Calculated properties

At the LDA level, AlSb(100) surface (I4̄m2) (13.7 Å slab) (remark: doubtful: it includes the strain energy of another functional's geometry) shows an E_surf of 0.58 J/m^2. According to PBEsol, CeRu₂Si₂(100) surface (I4/mmm) (6.2 Å slab) has a magnetization M of 0.04 μB per atom. According to PBE, HgIn(112̄0) surface (R3̄m) (11.1 Å slab) has an E_surf of 0.29 J/m^2. According to r2SCAN, Ru₂Rh₃NiAl₆ (Pmmm) has a DOS within ~0.4 eV of EF of 0.274 states/eV per atom. At the revPBE level, a nanosheet of BN (Fmm2) (4 ML) shows an electron affinity of 1.81 eV. In the lab, BN (cubic, F-43m) shows an electron affinity of -0.3 eV. At the PBE level, a neutral gallium antisite on the indium site in InGaNSb (R3m) (28 atoms per supercell) shows a DOS within ~0.4 eV of EF of 0.245 states/eV per atom. According to WC, TiNiCd (P6̄2m) (remark: doubtful: it includes the strain energy of another functional's geometry) has a heat of formation of -0.10 eV atom⁻¹. According to PBE, a neutral iridium antisite on the yttrium site in cubic Laves phase YIr₂ (24 atoms per supercell) has a DOS within ~0.4 eV of EF of 0.821 states/eV per atom. According to HSE06+D3(BJ), a nanosheet of ordered In₀.₅Ga₀.₅S (P6₃mc) (3 ML) (remark: doubtful) has an ionisation energy of 6.81 eV. At the PBEsol level, a neutral Al vacancy (site 3 of 3) in ScGa4Al3N8 (Pm) (32-atom cell) (remark: doubtful: the cell isn't fully relaxed) shows a calculated largest eigenvalue gap in the neighborhood of the Fermi level of 1.200 eV and a calculated E_LUMO − E_HOMO of 0.068 eV. At the vdW-DF level, ordered Si₀.₅Ge₀.₅O₂(100) surface (P2₁) (4.4 Å slab) shows an electron affinity of 4.26 eV. According to SCAN, boron replacing germanium (site 1 of 2) in ordered Ge₁.₅Si₁.₅N₄ (C2) (1 of 6 replaced) has a total spin magnetic moment of the cell of 1 μB and a largest on-site spin moment of 0.093 μB. According to PBE, a neutral iron monovacancy in ε-FeSi (P2₁3) (32 atoms per supercell) has a total spin magnetic moment of the cell of 2 μB and a largest on-site spin moment of 0.622 μB. According to revTPSS, Cd₂Zn₃S₃Se₂(112̄0) surface (R3m) (8.0 Å slab) has an ionisation energy of 6.03 eV. At the LAK level, HPbOBr(100) surface (Pnma) (7.3 Å slab) shows an electron affinity of 3.46 eV. At the r2SCAN+D3(BJ) level, a neutral O vacancy (next to 2 Si and 1 Sn) in SnSi3O8 (C2/m) (48-atom cell, from the pure elements) shows an E_form of 5.18 eV. At the PBEsol level, a neutral tungsten monovacancy in WRe₂ (P3̄m1) (W-rich limit, 24-atom supercell) shows an E_form of 2.25 eV. At the MACE-MPA-0+D3(BJ) (machine-learned potential) level, a nanosheet of ordered W₀.₅Mo₀.₅Se₂ (C2/m) (2 ML) shows a cleavage energy Ecl of 0.51 J/m^2. According to LDA, titanium replacing indium in InN (1 of 18 replaced) (remark: doubtful: it includes the strain energy of another functional's geometry) has a substitutional energy of -3.21 eV. At the PBE+D2 level, Ga₂TeSSe (Cc) (remark: doubtful: it includes the strain energy of another functional's geometry) shows a heat of formation of -0.51 eV atom⁻¹. At the r2SCAN level, a neutral aluminum antisite on the titanium site in TiCu₆Al (Pmm2) (32-site supercell, all Δμ = 0 relative to the elemental phases) (remark: doubtful: it includes the strain energy of another functional's geometry) shows an E_form of -0.63 eV. At the PBEsol level, Ga₂AlSbAs₂(100) surface (Imm2) (8.3 Å slab) shows a calculated minimum direct band gap of 0.748 eV. According to PBEsol, MnFe₂Co₂(010) surface (Imm2) (6.9 Å slab) (remark: doubtful) has a magnetization M of 1.51 μB per atom. According to SevenNet-l3i5 (machine-learned potential), YPtGa(101̄0) surface (P6̄2m) (6.3 Å slab) has an E_surf of 1.14 J/m^2.